Calculated properties

[LDA] La2Mn3AuSi4 (P-4m2, no. 115), +1% biaxial strain in the (001) plane (remark: doubtful): density of states within about 0.2 eV of the Fermi energy = 0.893 states/eV per atom, maximum atom-resolved spin moment = 2.574 μ_B, energy difference ΔE with respect to the unstrained lattice = 1.366 meV atom⁻¹
[rVV10] Ga2AlBN4 (Cm) (remark: without LO-TO splitting): highest-frequency Γ mode without LO–TO splitting = 1158 1/cm
[SevenNet-0 (machine-learned potential)] CoIn2 (I4/mmm, no. 139) (remark: without LO-TO splitting): highest-frequency Γ mode without LO–TO splitting = 137 1/cm
[PBEsol] Au3TaS2Te2 (Cmm2, no. 35): me* = 0.24 m_0
[r2SCAN] LiAuSb (P4/nmm, no. 129), -3% biaxial strain in the (100) plane: density of states within about 0.2 eV of the Fermi energy = 0.460 states/eV per atom, mean in-plane normal stress in the tension-positive convention = -2.642 GPa
[PBE] LiNaClBr (R3m), +3% biaxial strain in the (0001) plane, other dimensions held: average distance from each atom to its closest neighbor = 2.805 Å, minimum first-shell distance around Cl = 2.782 Å, distance from Cl to its farthest first-shell neighbor = 2.860 Å
[CHGNet 0.3.0 (machine-learned potential)] Sr2HfZrO6 (I4/m), -1.5% biaxial strain in the (001) plane, other dimensions held: energy difference ΔE with respect to the unstrained lattice = 5.811 meV atom⁻¹, mean in-plane normal stress in the tension-positive convention = -4.793 GPa
[PBEsol] Ni3Cu (P-6m2, no. 187): c-axis Drude plasma frequency = 5.007 eV, direction-averaged ρλ = 6.378 10⁻¹⁶ Ω m², (ρλ)_ab = 5.748 10⁻¹⁶ Ω m², bulk resistivity × MFP, c direction = 8.171 10⁻¹⁶ Ω m²
[HSE06@PBE] ordered W0.5Mo0.5O3 (I4/mmm, no. 139), +1.5% biaxial strain in the (100) plane: calculated smallest direct gap = 1.895 eV
[SevenNet-0+D3(BJ) (machine-learned potential)] bulk Janus 3R-MoSSe, +1% biaxial strain in the (0001) plane: energy difference ΔE with respect to the unstrained lattice = 2.480 meV atom⁻¹, mean in-plane normal stress in the tension-positive convention = 2.134 GPa
[PBEsol] MnFeCo (P3m1, no. 156), +2.4% uniaxial strain along [11-20] (remark: doubtful): calculated bandgap energy = 0.00 eV
[PBE+U] Gd5Au9Zn3Si4 (P-6, no. 174): net spin moment = 1.71 μB/atom